{"compound": "Rh7Ni2", "space_group": "P-31m", "method": "DFT (r2SCAN)", "magnetic moment [μB/atom]": 0.5}
{"compound": "Cs1 Se2 V1 (100)", "space_group": "C2/c", "system": "10.5 Å thick", "method": "r2SCAN+D3(BJ)-ATM", "magnetic moment [μB/atom]": 0.5}
{"compound": "Au6 Mn2 Pd3", "space_group": "C2/m", "method": "optPBE-vdW", "magnetic moment [μB/atom]": 0.8}
{"compound": "FeCo5Al4", "system": "(110) film, about 8 Å thick", "method": "DFT (PBEsol)", "magnetic moment [μB/atom]": 0.5}
{"compound": "Al3 Co1", "space_group": "P-3m1", "method": "DFT (PBEsol)", "magnetic moment [μB/atom]": 0.1}
{"compound": "Fe1 Li1 O6 Ti2", "space_group": "R3", "method": "DFT (PBEsol)", "remark": "not the ground state", "magnetic moment [μB/atom]": 0.5}
{"compound": "AgCoCl3", "space_group": "Cmc21", "method": "r2SCAN+rVV10", "remark": "not the ground state", "magnetic moment [μB/atom]": 0.6}
{"compound": "Ni2 P2 U1 (100)", "space_group": "I4/mmm", "system": "7.4 Å thick", "method": "hybrid DFT (HSE06)", "magnetic moment [μB/atom]": 0.5}
{"compound": "Co1 Se4 Ti2", "space_group": "C2/m", "method": "hybrid DFT (HSE06)", "magnetic moment [μB/atom]": 0.2}
{"compound": "Co2 Pd1 Pt1", "space_group": "P-1", "method": "BEEF-vdW", "magnetic moment [μB/atom]": 1.1}
{"compound": "Ag1 Nd1 Sn1 (11-20)", "space_group": "P6_3mc", "system": "4.7 Å thick", "method": "DFT (PBEsol)", "magnetic moment [μB/atom]": 1.2}
{"compound": "Co2 Ni1 Ru1 (11-20)", "space_group": "R3m", "system": "6.3 Å thick", "method": "DFT (r2SCAN)", "magnetic moment [μB/atom]": 1.3}